Computed values

DSH run on rhombohedral ScGaO3 [No. 146], Ga_i^{×}, 40 atoms per supercell finished: calculated widest band gap in the vicinity of the Fermi level = 2.862 eV, calculated HOMO-LUMO gap = 2.618 eV, net spin magnetic moment per cell = 1 μ_B, maximum site-projected spin moment = 0.109 μ_B
r2SCAN+SOC run on rhombohedral LaY4 [No. 166], (10-11) facet, 9.2 Å thick film finished: WF = 3.0 eV
hybrid DFT (HSE06) run on orthorhombic Cd8S5SeTe2 [No. 25], Hg_Cd (site 1 of 6), 1 in every 16 substituted (remark: doubtful: it includes the strain energy of another functional's geometry) finished: substitution energy = 0.9 eV
PBEsol+DMFT run on tetragonal MnCo3Al4 [No. 123] finished: largest local d moment surviving at long times in the paramagnet = 2.005 μ_B, maximum instantaneous local moment of a d shell = 2.599 μ_B
HISS run on Zr2VTe6, Vac_Te^{×} (next to 3 Zr) in a sheet, 27 atoms per supercell (remark: doubtful) finished: net spin magnetic moment per cell = 5.974 μ_B
hybrid DFT (HSE06) run on monoclinic Ba5CaO6 [No. 12] finished: atomic volume = 20 Å^3/atom
DFT (PBEsol) run on monoclinic Pd2Au4In3 [No. 15], (001) facet, 10.2 Å thick film finished: electronic density of states near the Fermi level (within about 0.2 eV) = 0.295 states/eV per atom
SOGGA run on CrMnIrSi, (110) film, about 8 Å thick, with Nb for the outermost Cr (remark: doubtful) finished: electronic density of states near the Fermi level (within about 0.2 eV) = 0.759 states/eV per atom, spin polarization P close to the Fermi level = 7.12 %, maximum site-projected spin moment = 2.821 μ_B
PET-OMat-S (machine-learned potential) run on tetragonal silver indium disulfide, Ta_In, 1 in every 8 substituted finished: substitution energy = 0.6 eV
OFR2 run on monoclinic CuAgHgSnTe4 [No. 5] finished: calculated band gap = 0.0 eV
DFT-LDA run on rhombohedral ordered InAs0.375Sb0.625 [No. 160], V_In^{×} (site 2 of 8), 48-atom supercell, referenced to the pure elements (remark: doubtful: it includes the strain energy of another functional's geometry) finished: defect formation energy = 2.5 eV
MS0 run on trigonal K3BiAs6Se12 [No. 147], V_Se^{×} (4-fold site), 44-atom supercell, referenced to the pure elements (remark: doubtful: it includes the strain energy of another functional's geometry) finished: defect formation energy = 1.2 eV
DFT (r2SCAN) run on monoclinic Ge6Si5C [No. 6], P_Ge (site 2 of 6), 1 in every 12 substituted finished: a-axis lattice constant = 6.595 Å, lattice constant b = 3.835 Å, lattice parameter c = 9.229 Å, ⟨d⟩ from the doped site to its 4 NNs = 2.357 Å, atomic volume change ΔΩ/Ω0 = -1.050 %
DFT (PBEsol) run on trigonal PbVAsO6 [No. 149] finished: atomic volume = 13 Å^3/atom
DFT (PBEsol) run on orthorhombic SrCrMn2F8 [No. 65] (remark: not the ground state) finished: effective mass of electrons = 0.66 m₀
PBEsol+DMFT run on tetragonal Ta2MnOs [No. 123] finished: largest local d moment surviving at long times in the paramagnet = 0.495 μ_B, maximum instantaneous local moment of a d shell = 1.825 μ_B, mass enhancement m*/m = 1.367
PBEsol+DMFT run on Hf3Zr3CoSb2 [P-62m] finished: largest local d moment surviving at long times in the paramagnet = 0.123 μ_B, maximum instantaneous local moment of a d shell = 1.444 μ_B
DFT (PBEsol) run on orthorhombic Cr6Rh5Pt [No. 71], (001) facet, 5.6 Å thick film (remark: doubtful: the cells may be in different spin or electronic states, so their differences needn't come from the stated change) finished: maximum site-projected spin moment = 2.574 μ_B
MS1 run on tetragonal Hf2TiSiO8 [No. 119], Sc_Ti, 1 in every 4 substituted finished: net spin magnetic moment per cell = 0.997 μ_B, maximum site-projected spin moment = 0.053 μ_B
v2-sregTM run on HfZr2C3, (10-10) surface slab, thickness ≈ 11 Å, indexed as {211} in the underlying cubic cell finished: electronic density of states near the Fermi level (within about 0.2 eV) = 0.444 states/eV per atom
HSE06+D3(BJ) run on orthorhombic CdSnO2 [No. 25], V_Cd^{×} (site 1 of 2), 24-atom supercell, referenced to the pure elements (remark: doubtful: it includes the strain energy of another functional's geometry) finished: defect formation energy = 2.7 eV
DFT (r2SCAN) run on A15 trimolybdenum silicide, Ta_Mo, 1 in every 24 substituted finished: a-axis lattice constant = 4.892 Å, ⟨d⟩ from the doped site to its 14 NNs = 2.851 Å, atomic volume change ΔΩ/Ω0 = 0.464 %
SevenNet-l3i5+D3(BJ) (machine-learned potential) run on monoclinic CaBi2O4 [No. 12] finished: formation energy = -1.8 eV/atom
DFT (PBEsol) run on Na2LiCoH6 [Fm-3m], (110) surface, 7.4 Å film finished: calculated band gap = 1.5 eV